Computed values

RPBE//rev-vdW-DF2 predicts that the reaction SiBr2N(CH3)2* → SiBrN(CH3)2* + Br* on Si/Ti-terminated C54-TiSi2(131) (axes a < b < c) (remark: not checked against measurements; a bond is so stretched that an adsorbate may be little more than its pieces; a pose with a barely broken bond is lower) has a surface reaction energy ΔE, each adsorbate in its own cell of -0.39 eV.

r2SCAN+rVV10//rev-vdW-DF2 predicts that CoH(PF3)4* + H* → Co(PF3)4* + H2* on CoSi2(110) (Co/Si termination) (remark: this method puts whole depositions too far uphill) has a surface reaction energy ΔE, each adsorbate in its own cell of 0.55 eV.

r2SCAN+rVV10 predicts that the reaction Zn-O + HCl → Zn-Cl + H-O of one molecule with one Zn-O bond in amorphous Zn2SiO4 (at one 2.04 Å bond picked for a low transition state, with the attacked Zn bonded to 5 O, and the leaving O to 1 Si and 2 Zn at angles of 104° and 125° to the bond) (remark: this method missed its lab check on reaction energies; a learned potential made the glass; other bonds change too; the search is unsure in glasses with a metal; the molecule falls apart with no barrier; includes a settling of the glass itself) has an energy of reaction from the separated gas molecule and glass, negative when energetically favored of -1.76 eV.

rev-vdW-DF2 predicts that HCOOH(a) → CHOH(a) + O(a) on the Mo(321) surface with a preadsorbed chlorine density of 7.2 atoms/nm² (slab cell with a surface area of 1.11 nm²) (remark: not checked against measurements; the layer rearranges into a higher form than its reference, and a lower one may exist) has a surface reaction energy ΔE, each adsorbate in its own cell of -0.98 eV.

RPBE//r2SCAN+rVV10 predicts that the reaction NMe2* → MeN=CH2* + H* (ligand's decomposition on a metal; following HNMe2 → NMe2* + H) on clean Ta(110) (in-plane supercell area 1.23 nm²) (remark: not checked against measurements; the starting surface has a lower form) has an energy of reaction to the product, lowest-energy site found of -1.29 eV.

HSE06-D3(BJ)//r2SCAN+rVV10 gives the reaction SH* → S* + H* (decomposition of an adsorbed fragment; the group's H moves to a surface As atom that is three or more bonds from its site, and its S atom bonds to a surface In atom that is two bonds from its site) at two bonded surface atoms (In-SH and As-H) on InAs (110) surface, otherwise clean (in-plane supercell area 1.57 nm²) (remark: not checked against measurements) a ΔrE of 0.97 eV and an energy of reaction to the product, lowest-energy site found of 0.79 eV.

HSE06-D3(BJ)//r2SCAN+rVV10 with a ωB97M-V cluster correction gives the etch step (*Si)SiI3 + I(g) → *Si• + SiI4(g) (I• breaking the last Si-Si back bond; once the site has reacted with 2 HI) on Si(111), with one H on each top Si atom (1.15 nm² cell) (remark: not checked against measurements; other bonds change too; the path was followed in a higher electronic state; without the halogen atom's spin-orbit coupling) an E(adsorbed products) − E(separated reactants) of -1.74 eV.

optB88-vdW//rev-vdW-DF2 predicts that SiIOCH(CH3)2* dissociation to SiOCH(CH3)2* + I* on the Ti5Si3(0001) surface exposing both Si and Ti (remark: not checked against measurements; the program warned about an electronic state) has a surface reaction energy ΔE, each adsorbate in its own cell of -0.76 eV.

rev-vdW-DF2 predicts that the elementary step CH3C(CH)N* → CH2C(CH)N* + H* on the Al/Cu-terminated θ-CuAl2(101) surface (remark: not checked against measurements; the surface itself rearranges) has a surface reaction energy ΔE, each adsorbate in its own cell of 0.33 eV.

rev-vdW-DF2//r2SCAN+rVV10 gives the reaction SiH3(NiPr2) → SiH3* + NiPr2* (dissociative adsorption) on bare wurtzite ZnO(10-10) (1.34 nm² cell) (remark: not checked against measurements; charge probably enters the slab's conduction band, so it's sensitive to the k-mesh and method; other bonds change too; the path was followed in a higher electronic state) an E(product) − E(separated reactants) of -0.94 eV.

rev-vdW-DF2 gives the reaction HCOOH* → HCOO* + H* on Ru(0001) precovered with 0.6 cymene per nm² (1.59 nm² cell, cymene: p-cymene) (remark: not checked against measurements) a surface reaction energy ΔE, each adsorbate in its own cell of -1.09 eV.

rev-vdW-DF2 predicts that the reaction Hf(HN(CH3)2)(N(CH3)2)2(NH2)(Cp)* → Hf(N(CH3)2)2(NH2)(Cp)* + HN(CH3)2* on Hf/N-terminated HfN(100) (remark: this method puts whole depositions too far uphill) has a surface reaction energy ΔE, each adsorbate in its own cell of -0.90 eV.

rev-vdW-DF2 on r2SCAN+rVV10 geometries gives the reaction Si-O + H2 → Si-H + H-O of one molecule with one Si-O bond in BSG (Si30B8O72, B:Si = 4:15) (for one representative 1.63 Å Si–O bond, attacked Si coordinated by 4 O, leaving O by 2 Si, Si–O–Si angle 124°) (remark: the same calculation in r2SCAN+rVV10 missed its lab check on reaction energies; the glass is a bond-switching model) an energy of reaction from the separated gas molecule and glass, negative when energetically favored of 1.33 eV.

optB88-vdW//rev-vdW-DF2 predicts that the reaction Al(iPr-amd)(C2H5)2* → Al(iPr-amd)(C2H5)* + C2H5* on Al/Cu-terminated η2-CuAl(001) (axes b < c < a) (iPr-amd: N,N'-diisopropylacetamidinate) (remark: this method puts whole depositions too far uphill) has a surface reaction energy ΔE, each adsorbate in its own cell of -1.18 eV.

HSE06-D3(BJ)//r2SCAN+rVV10 with a ωB97M-V cluster correction predicts that the etch step (*O)3Si(NH2) + HCl(g) → (*O)2SiCl(NH2) + *OH (HCl breaking the Si-O back bond) on (101) face of α-cristobalite SiO2 carrying 4.9 NH2 per nm² (A_cell = 1.63 nm²) (remark: not checked against measurements; the surface is metastable, as it has a lower form) has an energy change on forming the product from the separated reactants of 0.79 eV.

RPBE//rev-vdW-DF2 predicts that the surface step Al(CH3)ClF* → AlClF* + CH3* on Al-terminated ZrAl3(110) with the D0₂₃ structure (remark: this method puts whole depositions too far uphill) has a surface reaction energy ΔE, each adsorbate in its own cell of 0.30 eV.

r2SCAN+rVV10 predicts that the reaction Al-O + NH3 → Al-NH2 + H-O of one molecule with one Al-O bond in non-crystalline Al3O3N (single representative site, d(Al–O) = 1.98 Å, attacked Al coordination: 3 O + 2 N, leaving O coordination: 3 Al, ∠Al–O–Al = 88° and 123° to the breaking bond) (remark: this method missed its lab check on reaction energies; a learned potential made the glass; other bonds change too; the search is unsure in glasses with a metal) has an energy of reaction from the separated gas molecule and glass, negative when energetically favored of 2.38 eV.

HSE06-D3(BJ)//r2SCAN+rVV10 predicts that the etch step (*N)SiF3 + HF(g) + HF(g) → *NH + HF(g) + SiF4(g) (HF breaking the last Si-N back bond, with a second HF as the proton's relay; once the site has reacted with 2 HF) on amorphous Si3N4 with 4.3 NH2 and 4.3 NH per nm² (site with one Si atom initially bonded to three F (1.58, 1.58, 1.58 Å) and one N (1.67 Å), 1.16 nm² surface cell) (remark: not checked against measurements; its edge-sharing tetrahedra may be unusually reactive; one patch of a glass that a learned potential made; one site of one small amorphous model; the surface is metastable, as it has a lower form) has a ΔE (separated reactants → separated products) of 0.00 eV, an E(adsorbed products) − E(separated reactants) of -0.97 eV and an E_des of both gaseous products of 0.97 eV.

rev-vdW-DF2 on r2SCAN+rVV10 geometries gives the reaction Si-O + CH3OH → Si-OCH3 + H-O of one molecule with one Si-O bond in Si42C10O64 model of amorphous silicon oxycarbide containing 9 at.% carbon and no hydrogen (representative scissile bond of 1.66 Å, attacked Si center bearing 3 O and 1 C, departing O 2-fold coordinated by Si with a bond angle of 129°) (remark: the same calculation in r2SCAN+rVV10 missed its lab check on reaction energies; the glass is a bond-switching model) an energy of reaction from the separated gas molecule and glass, negative when energetically favored of 0.77 eV.

ωB97M-V//r2SCAN+rVV10 predicts that the reaction O-H* + O-Ga(OH)2* → (O)2Ga(OH)* + H2O (condensation; following O-H* + GaMe3 → O-GaMe2* + CH4 and then O-GaMe2* + H2O → O-GaMe(OH)* + CH4 and then O-GaMe(OH)* + H2O → O-Ga(OH)2* + CH4; the grafted Ga is bonded to one O and one OH of the surface) on hydroxylated monoclinic HfO2(-111), with 2.3 terminal OH and 2.3 bridging OH per nm² (1.31 nm² cell) (remark: not checked against measurements) has a reaction energy including product desorption of 2.22 eV, a ΔE(ads. products), pre-desorption reaction energy of 1.11 eV and a desorption energy of the volatile product of 1.12 eV.

rev-vdW-DF2 gives Br loss from SiBr3N(CH3)2* to give SiBr2N(CH3)2* and Br* on the Si-terminated (210) facet of HfSi (axis convention b < c < a) (remark: not checked against measurements; a bond is so stretched that an adsorbate may be little more than its pieces) a surface reaction energy ΔE, each adsorbate in its own cell of -1.76 eV.

RPBE//rev-vdW-DF2 gives the surface reaction cyclo[CH(SiH3)CHCHCHCH]* -> cyclo[CH(SiH2)CHCHCHCH]* + H* on mixed Ni–Si-terminated NiSi(010) (cell setting with b < a < c) (remark: not checked against measurements) a surface reaction energy ΔE, each adsorbate in its own cell of -0.42 eV.

r2SCAN+rVV10 gives the reaction O-H* + SnCl2 → O-SnCl* + HCl (first ligand exchange) on hydroxylated rutile-SnO2(110) carrying 4.7 terminal OH nm⁻² and 4.7 bridging OH nm⁻² (in-plane supercell area 1.29 nm²) (remark: not checked against measurements; sensitive to the slab's thickness) an energy of the separated products relative to the separated reactants of -0.10 eV, an E(separated products, best site found) − E(separated reactants) of -0.55 eV, a reaction energy excluding product desorption (separated reactants to adsorbed products) of -0.63 eV and a desorption energy of the volatile product of 0.54 eV.

optB88-vdW//rev-vdW-DF2 gives CH2CH2I(a) → C2H4(a) + I(a) on the Pt(111) facet (remark: not checked against measurements) a surface reaction energy ΔE, each adsorbate in its own cell of -1.41 eV.